Calculated properties

α-Al2O3 (R-3c), F on O's site next to interstitial H, charge +1, spin 1/2, about C1 symmetry, nucleus: Al with 5 O at 1.86 to 1.95 Å, 1 H at 1.93 Å and 1 F at 2.03 Å, 1.93 Å from the atom with the most spin / r2SCAN on HSE06 geometries (remark: this charge is never the stable one) / quadrupole coupling constant C_Q(²⁷Al): 6.80 MHz / atomic spin population (Voronoi partitioning): 0.006 electrons
aluminium nitride, complex of a B-for-Al substitution and a vacant Al site, charge 0, spin 3/2, about C1 symmetry, nucleus: Al with 4 N at 1.86 to 1.93 Å, 3.57 Å from the atom with the most spin / HSE06 / quadrupole coupling constant C_Q(²⁷Al): 4.21 MHz / quadrupole asymmetry parameter: 0.88 / atomic spin population (Voronoi partitioning): -0.001 electrons / integrated s spin density inside the atomic PAW sphere: -0.003 electrons / p-projected spin magnetization within the atom's PAW sphere: -0.004 electrons / d-orbital spin population in the atom's PAW sphere: 0.004 electrons
hexagonal lanthanum sesquioxide, Al-for-La substitution, charge +1, spin 1/2, about Cs symmetry, nucleus: Al with 4 O at 1.80 to 1.81 Å, part of the defect, 3.39 Å from the atom with the most spin / HSE06 / quadrupole coupling constant C_Q(²⁷Al): 8.07 MHz / quadrupole asymmetry parameter: 0.14 / atomic spin population (Voronoi partitioning): -0.003 electrons
indium gallium zinc oxide (P2/m, no. 10), complex of an Al-for-Ga substitution and F in an interstitial position, Ga and Zn ordered in rows, charge 0, spin 1/2, about C1 symmetry, nucleus: Al with 1 F at 1.78 Å and 5 O at 1.83 to 2.07 Å, part of the defect, 2.07 Å from the atom with the most spin / r2SCAN on HSE06 geometries / quadrupole coupling constant C_Q(²⁷Al): -7.96 MHz / atomic spin population (Voronoi partitioning): -0.003 electrons
anatase TiO2 (I41/amd), Al on Ti's site next to a vacancy of O, charge +2, spin 1/2, about C1 symmetry, nucleus: Al with 5 O at 1.77 to 1.86 Å, part of the defect, 5.69 Å from the atom with the most spin / r2SCAN on HSE06 geometries (remark: the defect's images may have set the spin's place) / quadrupole coupling constant C_Q(²⁷Al): 6.97 MHz / atomic spin population (Voronoi partitioning): 0.000 electrons
tetragonal rutile tin(IV) oxide, Al-for-Sn substitution, charge +1, spin 1, about C1 symmetry, nucleus: Al with 6 O at 1.84 to 2.10 Å, part of the defect, 2.09 Å from the atom with the most spin / PBEsol on HSE06 geometries (remark: not a gapped ground state in this method) / quadrupole coupling constant C_Q(²⁷Al): 3.17 MHz / atomic spin population (Voronoi partitioning): -0.010 electrons
hafnium(IV) oxide (Pca2₁, no. 29), Al-for-Hf substitution, charge 0, spin 1/2, about C1 symmetry, nucleus: Al with 6 O at 1.91 to 2.01 Å, part of the defect, 1.97 Å from the atom with the most spin / PBEsol on HSE06 geometries (remark: a lower, rearranged state exists; the electron may be partly the host's own) / quadrupole coupling constant C_Q(²⁷Al): 3.19 MHz / atomic spin population (Voronoi partitioning): -0.007 electrons
4H-SiC (P63mc), Al on Si's site next to a vacancy of C, 4H polytype, charge -2, spin 1/2, on the hexagonal site of Si and the quasi-cubic site of C, about Cs symmetry, nucleus: Al with 3 C at 2.05 to 2.11 Å and 1 Si at 2.64 Å, part of the defect, 2.74 Å from the atom with the most spin / DD-PBE0 on HSE06 geometries / quadrupole coupling constant C_Q(²⁷Al): 8.66 MHz / atomic spin population (Voronoi partitioning): 0.096 electrons
low quartz (silicon(IV) oxide), complex of an Al-for-Si substitution and F in an interstitial position, charge -1, spin 1/2, about C1 symmetry, nucleus: Al with 4 O at 1.70 to 1.83 Å, part of the defect, 1.83 Å from the atom with the most spin / PBEsol on HSE06 geometries / quadrupole coupling constant C_Q(²⁷Al): 10.9 MHz / atomic spin population (Voronoi partitioning): -0.001 electrons